First-principles data

DD-PBE0 on HSE06 geometries gives a nearest-neighbor Si_N–Si_N pair in beta-Si3N4 (P6_3/m) (charge +1, spin 1/2, on the N site with 3 Si at a mean 1.73 Å and the N site with 3 Si at a mean 1.73 Å, about C3 symmetry, nucleus: Si with 4 Si at 2.20 to 2.43 Å, part of the defect and with the most spin) (remark: this charge is never the stable one) a net spin on the atom (in its Voronoi cell) of 0.326 electrons. PBEsol on HSE06 geometries predicts that a nearest-neighbor Mg_C–Sn_C pair in cubic diamond (C) (charge -1, spin 1/2, about C1 symmetry, nucleus: Sn with 6 C at 1.99 to 2.31 Å and 1 Mg at 2.30 Å, part of the defect, 3.47 Å from the atom with the most spin) (remark: the isotropic part lacks core polarization) has an isotropic ¹¹⁹Sn hyperfine coupling a of -77.4 MHz and an axial ¹¹⁹Sn hyperfine coupling b (A∥ = a + 2b) of -8.12 MHz. HSE06 ΔSCF on r²SCAN+rVV10 geometries gives a Si atom (in Cl3Si; bonded to 3 Cl, and to O of the surface) of reacted SiCl4 (split into Cl3Si (on O) and CH3Cl (with CH3 from the slab, with no bond to the surface)) on (101) surface of α-cristobalite SiO2 with OCH3 at a coverage of 4.9 nm⁻² (0.61 nm⁻² coverage) (remark: its lab check passed, but had no case like this; other products may be lower) a core-level Si 2p3/2 binding energy (from the vacuum level of the adsorbate-free surface, calibrated to one measured line) of 108.67 eV and a core-level Si 2p3/2 binding-energy shift (relative to the substrate's own line) of 1.05 eV. G0W0@ωB97X-D3(BJ)//ωB97X-D3(BJ) gives gaseous Ta(NtBu)(NMe2) (name: (tert-butylimido)(dimethylamido)tantalum) (remark: not checked against measurements) a binding energy of occupied level 19 (counted from the highest, with levels of like energy grouped) of 22.4 eV, a binding energy of occupied level 20 (counted from the highest, with levels of like energy grouped) of 23.3 eV, a binding energy of occupied level 21 (counted from the highest, with levels of like energy grouped) of 26.3 eV and a binding energy of occupied level 22 (counted from the highest, with levels of like energy grouped) of 27.7 eV. RPBE//rev-vdW-DF2 gives CO2* → CO* + O* on Ir(111) at a CO precoverage of 3.9 nm⁻² (1.03 nm² surface supercell) (remark: not checked against measurements) a reaction energy (each species adsorbed separately) of 0.05 eV. PBE0-D3(BJ)/SMD//B3LYP-D4 gives the aqueous In(OH)2(H2O)-PH2 + HF reaction (In–P cleavage, InP cluster model) (1 M etchant, 6 more waters treated explicitly, bond from the metal to the incoming group forms first) (remark: this method missed its lab check; the change with temperature is unreliable; the metal has fewer neighbors than in many solids, so may react far more easily than its film; the metal may hold too few waters; ωB97M-V's barriers on metals are below measured ones) a log10 of the Eyring rate per bond in s⁻¹ (80 °C, 1 mol/L of etchant) of -0.3. r²SCAN gives an In atom (bonded to 4 O; to 5 O without the defect; 2.53 Å from the defect) at an O vacancy with two H 3.6 and 3.9 Å away (charge +2; as one H on metal and a hydroxyl; the missing O was bonded to 1 In and 3 Zn; the metals nearest to the vacant site are Zn at 1.7 Å, Zn at 2.2 Å, Zn at 2.2 Å, In at 2.5 Å and Zn at 3.0 Å) in amorphous In-Ga-Zn oxide (In:Ga:Zn = 2:1:3) (remark: not checked against measurements; a learned potential made the glass; without the cell's charged background, about 0.2 eV higher per unit of positive charge; with the core hole its sign may differ) an initial-state In 1s binding-energy shift (relative to its element's mean in the defect-free film) of 0.31 eV and an initial-state In 1s binding-energy shift (relative to the same atom without the defect) of 0.41 eV. r²SCAN predicts that the recoil ejection of O from the surface of aluminum (110) (clean starting surface, added oxygen coverage 13.3 nm⁻²) (PKA: outermost O with 2 O–Al bonds to the surface, direction: outward normal, cell: 0.90 nm², temperature: 0 K) has a mean length of its O-Al bonds to the surface (before the kick) of 1.70 Å, a Bader charge of the kicked O (before the kick) of -1.62 e and a mean Bader charge of the Al bonded to it (before the kick) of 2.47 e. transition-state theory with Eckart tunneling on ωB97M-V//ωB97X-D3(BJ) (ωB97X-V for some structures) predicts that WHF5 + BH3 → WH2F4 + BH2F (gas-phase ligand exchange) (remark: not checked against measurements; overstated, as the saddle lies below the reactants) has a log10 of the reaction probability per collision (100 °C, high-pressure limit) of 0.0, a log10 of the reaction probability per collision (200 °C, high-pressure limit) of -0.1, a log10 of the reaction probability per collision (300 °C, high-pressure limit) of -0.4 and a log10 of the reaction probability per collision (400 °C, high-pressure limit) of -0.9. r²SCAN with semicore states gives an In atom (bonded to 6 O at 2.16 to 2.33 Å) in amorphous ternary oxide containing indium and zinc in a mole ratio of 2 to 1 (defect-free, melt-quenched sample 8) (remark: such values missed their lab check, which had only other elements; a learned potential made the glass) a quadrupole coupling C_Q of ¹¹⁵In of 218 MHz. HSE06 ΔSCF on r²SCAN geometries gives an In atom (with a share of the trapped electrons; neighbours O at 2.15, 2.22, 2.23 and 2.55 Å; nearest metal In at 3.05 Å; 1.82 Å from the defect) at an O vacancy with one H 4.3 Å away (charge -1; as H on metal; the missing O was bonded to 2 In and 1 Ga; the metals nearest to the vacant site are In at 1.8 Å, In at 2.0 Å, In at 2.2 Å, In at 2.3 Å and In at 3.8 Å) in amorphous ternary oxide containing indium and gallium in a mole ratio of 2 to 1 (remark: not checked against measurements; a learned potential made the glass; it may ionize in a larger cell; metals trap two of the electrons, and in HSE06 such forms are almost never as stable as charge +1; without the cell's charged background, about 0.2 eV higher per unit of positive charge) a core-level In 3d binding-energy shift (relative to its element's mean in the defect-free film) of -0.23 eV. transition-state theory on r²SCAN+rVV10 gives the reaction Si-H + HCl → Si-Cl + H2 of one molecule with one Si-H bond in hydrogenated amorphous silicon carbonitride (SiCN:H) with 21% H (modelled as Si46N32C26H28) (at one 1.49 Å bond picked as typical, with the attacked Si bonded to 1 H, 1 N and 2 C, and the leaving H to 1 Si) (remark: not checked against measurements; the glass is a bond-switching model; other bonds change too; this glass's gap and easiest reactions may be those of defects; no tunnelling or back reaction) a log10 of the rate constant in s⁻¹ (once the molecule is beside the bond, 400 °C) of 8.8, a log10 of the rate per bond in s⁻¹ (in equilibrium with the gas at 1 bar, 400 °C) of -4.5, a log10 of the rate constant in s⁻¹ (once the molecule is beside the bond, 900 °C) of 10.4 and a log10 of the rate per bond in s⁻¹ (in equilibrium with the gas at 1 bar, 900 °C) of -0.2. ωB97X-D3(BJ) gives a ligand-exchange intermediate for B(CH2CH3)(CH3)2(g) + Zn(C2H5)2(g) → B(CH2CH3)2(CH3)(g) + Zn(C2H5)(CH3)(g) (S = 0, new bonds formed and old bonds not yet broken) a Zn-C distance (bond that the reaction forms) of 2.26 Å and a Zn-C Mayer bond order (bond that the reaction forms) of 0.28. r²SCAN-D4//ωB97X-D3(BJ) gives SiH2I2 + SiCl(CH3)3 → SiHClI2 + SiH(CH3)3 (gas-phase ligand exchange) (remark: not checked against measurements) a reaction enthalpy at 298 K of 26.6 kJ/mol. r²SCAN predicts that cleavage fracture on (100) planes in strontium oxide SrO (Fm-3m) (cleavage across an interplanar gap of 2.58 Å, exposing Sr and O atoms on each side) has a traction (at a rigid opening of 0.15 Å) of 6.09 GPa, a traction (at a rigid opening of 0.3 Å) of 8.77 GPa, a traction (at a rigid opening of 0.45 Å) of 9.44 GPa, a traction (at a rigid opening of 0.6 Å) of 9.16 GPa, a traction (at a rigid opening of 0.8 Å) of 8.04 GPa and a traction (at a rigid opening of 1.05 Å) of 6.28 GPa. HSE predicts that interstitial Ar in HfSiO4 (I41/amd) has a distance from the Ar atom to its nearest neighbour, O (charge 0) of 2.29 Å and a distance from the Ar atom to its nearest neighbour, O (charge -2) of 2.34 Å. r²SCAN predicts that the (31-41) twin boundary of HCP Hf has a shortest Hf-Hf distance of 2.83 Å. harmonic transition-state theory on optB88-vdW//rev-vdW-DF2 predicts that the SiH3Cl* → SiH3* + Cl* step on CoSi2(111) with Si termination and 9.9 Cl per nm² preadsorbed (1.12 nm² surface supercell) (remark: the same calculation in rev-vdW-DF2 missed its lab check on clean surfaces' barriers; the layer has a lower arrangement that the search missed; the saddle has no imaginary mode on a rigid slab; the layer rearranges into a higher form than its reference, and a lower one may exist; may include a further rebuilding of the surface; DFT didn't follow the whole path) has a log10 of the reaction probability per collision from the gas (300 °C, if the layer doesn't block it) of -38.0. LAK with a full core hole on r²SCAN geometries gives an O atom (neighbours Ga at 1.82 Å (which has 4 O), In at 2.15 Å (6 O), In at 2.35 Å (6 O), In at 2.52 Å (7 O)) in a-In–Ga–Zn–O with cation ratio In:Ga:Zn = 3:2:1 (defect-free, melt-quenched sample 4, broadened by 1 eV, energy scale aligned to the experimental peak of ZnO) (remark: such values missed their lab check; a learned potential made the glass) an onset of the O K-edge absorption (where the cross-section reaches 0.25 Mb) of 531.83 eV, a centroid of the O K-edge absorption (over 528 to 548 eV) of 538.27 eV, a peak energy of the O K-edge absorption (1st of 3 peaks) of 534.3 eV, a peak energy of the O K-edge absorption (2nd of 3 peaks) of 538.5 eV and a peak energy of the O K-edge absorption (3rd of 3 peaks) of 542.4 eV. harmonic transition-state theory on rev-vdW-DF2 predicts that CH3O(ads) → CH3(ads) + O(ads) on RuAl(110) with mixed Al/Ru termination (remark: this method missed its lab check on barriers) has a log10 of the forward rate constant in s⁻¹ (200 °C) of 1.6, a log10 of the forward rate constant in s⁻¹ (300 °C) of 3.5, a log10 of the forward rate constant in s⁻¹ (400 °C) of 4.8 and a log10 of the backward rate constant in s⁻¹ (300 °C, per site at unit coverages) of -2.6. r²SCAN+rVV10//rev-vdW-DF2 predicts that the elementary step H2(ads) + I(ads) → HI(ads) + H(ads) on Al/Sc-terminated Al3Sc(111) at a precoverage of 6.0 I nm⁻² (1.16 nm² surface supercell) (remark: not checked against measurements) has a reaction energy (each species adsorbed separately) of 0.66 eV. r²SCAN with half a core hole gives an O atom (of a hydroxyl; neighbours Ga at 1.99 Å (which has 5 O), Zn at 2.25 Å (4 O), In at 2.28 Å (6 O); H at 1.003 Å; 1.0 Å from the defect) at interstitial H (charge +1; as a hydroxyl; nearest metals Zn at 2.3 Å, In at 2.4 Å, Ga at 2.6 Å, In at 2.6 Å and Ga at 2.8 Å) in amorphous In-Ga-Zn oxide (In:Ga:Zn = 1:2:1) (1 eV broadening, energy scale calibrated to ZnO's measured peak) (remark: such values missed their lab check; a learned potential made the glass) an onset of the O K-edge absorption (where the cross-section reaches 0.25 Mb) of 533.11 eV, a centroid of the O K-edge absorption (over 528 to 548 eV) of 540.02 eV, a peak energy of the O K-edge absorption (1st of 3 peaks) of 536.9 eV, a peak energy of the O K-edge absorption (2nd of 3 peaks) of 539.9 eV and a peak energy of the O K-edge absorption (3rd of 3 peaks) of 546.6 eV. ωB97M-V/SMD//B3LYP-D4 gives the first reaction intermediate for F⁻(aq) cleaving the Si-Si bond of Si(SiH3)(OH)2-SiH3 (a silicon cluster model) (6 further explicit waters, etchant at 1 mol/L, associative path; at this point: adduct) a Si-Si Wiberg bond order (bond to the leaving group) of 0.80, an intrinsic atomic orbital charge on the central Si of 1.22 e, an intrinsic atomic orbital charge on the leaving Si of 0.18 e and a Si-F Wiberg bond order (new bond) of 0.38. r²SCAN on HSE06 geometries predicts that F on O's site next to Ga on Sn's site in rutile SnO2 (P42/mnm) (charge +1, spin 1/2, about Cs symmetry, nucleus: F with 2 Sn at 2.14 to 2.15 Å and 1 Ga at 2.36 Å, part of the defect, 3.17 Å from the atom with the most spin) has a net spin on the atom (in its Voronoi cell) of -0.001 electrons.